Calculated properties

formula  symmetry  functional  remark  result
BaVCl<sub>3</sub>  P2<sub>1</sub>/m  r2SCAN+U  -  density 3.77 g/cm³; energy above competing phases 327 meV/atom
1T-HfTe<sub>2</sub>  -  r2SCAN+D4  -  volume 31.5 Å³ per atom
CaMg<sub>4</sub>CdN<sub>4</sub>  P-3m1  r2SCAN+rVV10  -  volume 12.7 Å³ per atom
Rb<sub>2</sub>PbF<sub>6</sub>  Fm-3m  DD-r2SCANH with spin-orbit coupling  -  theoretical band gap 8.90 eV
Zr<sub>2</sub>HgGe<sub>2</sub>Te<sub>2</sub>  I4/mmm  r2SCAN  -  bulk modulus 34 GPa
211 MAX phase Lu<sub>2</sub>SnC  -  r2SCAN  -  energy of formation -0.72 eV per atom
Rb<sub>4</sub>OI<sub>2</sub>  I4/mmm  HSE06  -  theoretical band gap 2.02 eV
NbOs  Pm-3m  r2SCAN  -  energy of formation -0.15 eV per atom
BaAl<sub>2</sub>Si<sub>4</sub>  I4/mmm  r2SCAN  -  energy of formation -0.18 eV per atom
K<sub>2</sub>MgCrF<sub>6</sub>  P4/mmm  r2SCAN+U  -  largest atomic moment 3.13 μB; magnetisation 0.00 T; lead of parallel spins over the best other order -8 meV per magnetic atom
LiAlSi  F-43m  r2SCAN  -  bulk modulus 67 GPa
Ga2CrAsTe3  P3m1  r2SCAN+rVV10  the magnetic order is undecided  net moment 0.43 μB per atom